Simulation summary

- Ti₂Ni₃Si₄(11-20) (P-3m1), film thickness 7.6 Å: r2SCAN density of states N(E) averaged over approximately EF ± 0.2 eV 0.524 states/eV per atom
- AuCu5 (Cmmm): r2SCAN+D3(BJ)+SOC density of states N(E) averaged over approximately EF ± 0.2 eV 0.288 states/eV per atom
- FeGa₂Al₆, (10-10) surface slab, slab thickness of about 12 Å, indexed in the ordered cell, Al atoms nearest the surface replaced with Tl: PBEsol density of states N(E) averaged over approximately EF ± 0.2 eV 0.401 states/eV per atom, degree of spin polarisation around EF -1.26 %, largest local spin magnetic moment μ_spin 0.450 μB
- Fe₂Co₂Ni(110) (I4mm), film thickness 6.9 Å: BEEF-vdW density of states N(E) averaged over approximately EF ± 0.2 eV 1.122 states/eV per atom, degree of spin polarisation around EF -75.19 %, largest local spin magnetic moment μ_spin 2.934 μB
- Y5CuTe4 (I4/m): LDA density of states N(E) averaged over approximately EF ± 0.2 eV 0.480 states/eV per atom
- TaVSi(100) (P4/nmm), film thickness 8.8 Å: PBEsol density of states N(E) averaged over approximately EF ± 0.2 eV 0.783 states/eV per atom
- Ba₂SrAg(11-20) (R3m), film thickness 6.8 Å: HSE06 density of states N(E) averaged over approximately EF ± 0.2 eV 1.093 states/eV per atom
- CaCuIn (P-62m): r2SCAN density of states N(E) averaged over approximately EF ± 0.2 eV 0.517 states/eV per atom
- Sc₃Pd₂Cu(110) (P4/mmm), film thickness 9.2 Å: optB86b-vdW (remark: doubtful) density of states N(E) averaged over approximately EF ± 0.2 eV 0.746 states/eV per atom
- TiNbMo₄Ru₂(10-10) (R-3m), film thickness 5.1 Å: PBEsol density of states N(E) averaged over approximately EF ± 0.2 eV 1.197 states/eV per atom
- ZrTiAs₂Te₂(100) (Imm2), film thickness 5.4 Å: TM density of states N(E) averaged over approximately EF ± 0.2 eV 0.618 states/eV per atom
- Ga₃AlN₂P₂ (R3m): LDA density of states N(E) averaged over approximately EF ± 0.2 eV 0.079 states/eV per atom
- CaYPd4Al2 (P-6m2), (11-20) surface, 10.8 Å film: PBEsol density of states N(E) averaged over approximately EF ± 0.2 eV 0.536 states/eV per atom
- Ni₂ZrGe₂(100) (P4/nmm), film thickness 7.6 Å: HSE06 density of states N(E) averaged over approximately EF ± 0.2 eV 0.394 states/eV per atom
- MgYZn(10-10) (P-62m), film thickness 19.3 Å: r2SCAN density of states N(E) averaged over approximately EF ± 0.2 eV 0.830 states/eV per atom
- TiV₅(100) (Cmmm), film thickness 8.6 Å: PBEsol density of states N(E) averaged over approximately EF ± 0.2 eV 1.665 states/eV per atom
- SrPuO₄ (R-3m): PBEsol+SOC (remark: doubtful) density of states N(E) averaged over approximately EF ± 0.2 eV 0.620 states/eV per atom
- FePt (C2/m), (100) surface, 13.0 Å film: vdW-DF2 density of states N(E) averaged over approximately EF ± 0.2 eV 0.795 states/eV per atom, degree of spin polarisation around EF -59.12 %, largest local spin magnetic moment μ_spin 3.003 μB
- CaY₂Zn₂, (100) surface slab, slab thickness of about 12 Å, indexed in the ordered cell, Y atoms nearest the surface replaced with Sc: PBEsol density of states N(E) averaged over approximately EF ± 0.2 eV 1.144 states/eV per atom
- TiTaNb₂C₃(11-20) (R3m), film thickness 7.8 Å: r2SCAN+SOC density of states N(E) averaged over approximately EF ± 0.2 eV 0.546 states/eV per atom
- Ir₂Si(111) (Fm-3m), film thickness 12.9 Å: HSE06 density of states N(E) averaged over approximately EF ± 0.2 eV 0.539 states/eV per atom
- Mn₃B₂(101) (P4/mbm), film thickness 7.7 Å: HSE06 density of states N(E) averaged over approximately EF ± 0.2 eV 0.304 states/eV per atom, degree of spin polarisation around EF 0.84 %, largest local spin magnetic moment μ_spin 3.727 μB
- Sc₆Al₂O(111) (Fm-3m), film thickness 10.1 Å: r2SCAN density of states N(E) averaged over approximately EF ± 0.2 eV 1.181 states/eV per atom
- V₂WFe(110) (Fm-3m), film thickness 4.2 Å: HSE06 density of states N(E) averaged over approximately EF ± 0.2 eV 0.782 states/eV per atom
- CaAg2Zn2 (I4/mmm): vdW-DF3-opt1 density of states N(E) averaged over approximately EF ± 0.2 eV 0.446 states/eV per atom
- Ti2CrCo (Fm-3m), (110) surface, 4.2 Å film: r2SCAN (remark: doubtful) density of states N(E) averaged over approximately EF ± 0.2 eV 0.799 states/eV per atom, degree of spin polarisation around EF -2.58 %, largest local spin magnetic moment μ_spin 3.332 μB
- Rh₄Co (I4/m): EV93 density of states N(E) averaged over approximately EF ± 0.2 eV 1.410 states/eV per atom, degree of spin polarisation around EF -5.38 %, largest local spin magnetic moment μ_spin 1.909 μB
- TiTa₂W₈, (001) surface slab, thickness t ≈ 14 Å (ordered-cell indices): HSEsol density of states N(E) averaged over approximately EF ± 0.2 eV 0.538 states/eV per atom
- Mg₃La, (0001) surface slab, around 8 Å in thickness: SCAN+rVV10 (remark: doubtful) density of states N(E) averaged over approximately EF ± 0.2 eV 0.773 states/eV per atom
- Pd₃Ni(0001) (P6₃/mmc), film thickness 4.4 Å: LDA density of states N(E) averaged over approximately EF ± 0.2 eV 1.899 states/eV per atom, degree of spin polarisation around EF -70.69 %, largest local spin magnetic moment μ_spin 1.008 μB
- NiCuAl (Cmcm): HSEsol density of states N(E) averaged over approximately EF ± 0.2 eV 0.205 states/eV per atom
- MgSc5Ir4 (P4/mmm), (110) surface, 4.4 Å film: r2SCAN+D3(BJ) (remark: doubtful) density of states N(E) averaged over approximately EF ± 0.2 eV 0.652 states/eV per atom